reaction Pt(CH3)2(CO)2* + H* → Pt(CH3)(CO)2* + CH4* on Si-terminated PtSi(011) (axes b < a < c) precovered with 2.5 H per nm², cell cross-section 1.58 nm^2 by rev-vdW-DF2 -> length of the breaking Pt-C bond in the transition state 2.31 Å, C-H bond length in the transition state (forming bond) 1.57 Å, TS imaginary mode frequency with a frozen slab (absolute value) 961 1/cm, q<sub>Bader</sub>(ads) at the TS -0.71 e, ZPE correction to the forward barrier -0.04 eV